At the PET-OMAD-S (machine-learned potential) level, In2SnS in Pmn21 shows a formation energy of -0.2 eV per atom. At the DFT-LDA level, Sc₂TiZnN in P4/mmm, No. 123 (-1.5% strain applied along the [001] axis) shows a volume of 15 Å³ per atom. According to r2SCAN meta-GGA, Sr2PtAl in R3m (+2.4% biaxial strain in the (0001) plane) (remark: doubtful) has an energy relative to the unstrained cell of 8.738 meV/atom. At the r2SCAN meta-GGA level, Ga₅As₂Sb₃ in I4̄m2, No. 119 (+1.6% strain applied along the [110] axis) shows an energy relative to the unstrained cell of 1.457 meV/atom and a uniaxial stress, positive in tension of 1.189 GPa. At the mBEEF level, LaFe₂Zn₂C in P4/mmm, No. 123 shows a volume of 15 Å³ per atom. At the DFT-LDA level, Co₂Pt₇ in Fmmm, No. 69 shows a magnetic moment of 0.6 μB per atom. At the r2SCAN meta-GGA level, Pd₆BBi₂ in Fm3̄m, No. 225 shows a Poisson's ratio (Hill average) of 0.431, a longitudinal speed of sound in a polycrystal of 3.656 km/s, a transverse speed of sound in a polycrystal of 1.277 km/s and an elastic Debye temperature of 169.3 K. At the HSE06 hybrid DFT level, HfZrTa4Mo2C6 in Pm (-1.5% biaxial strain in the (010) plane) shows an energy relative to the unstrained cell of 10.82 meV/atom and a mean in-plane stress, positive in tension of -9.405 GPa. At the rVV10 level, C₅Cl₈F₄N₂O in C2/c, No. 15 shows a hole mass (harmonic mean over directions) of 4.094 m_e. According to HSE06 hybrid DFT, IrCu₅ in R32, No. 155 ((101̄0)-plane biaxial strain: -2.25%, cell clamped out of plane) has a calculated band gap of 0.0 eV. At the BEEF-vdW level, BaScRhO6 in P-31c shows a magnetic moment of 0.2 μB per atom. At the vdW-DF-cx level, PtNi2CuTi4 in P4mm shows a density of states within about 0.2 eV of the Fermi level of 1.312 states/eV per atom. At the HSE06 hybrid DFT level, ScPo in P63/mmc shows a formation energy of -0.8 eV per atom. According to HSE06 hybrid DFT, LaBiCu₂O₄ in P3̄m1, No. 164 has a density of 6.339 g/cm³, a mean distance to the nearest neighbour of 1.966 Å, a lattice constant a of 3.773 Å, a lattice constant c of 11.45 Å and a mean distance from the Bi site to its 6 nearest neighbours of 2.411 Å. According to vdW-DF, Na₂MgHgF₆ in R3, No. 146 (ordered, space group R3, 46% unlike pairs) (remark: doubtful: it includes the strain energy of another functional's geometry) has a formation energy of -3.0 eV per atom. According to DFT-LDA, MgHg3Te4 in R3m has a volume of 33 Å³ per atom.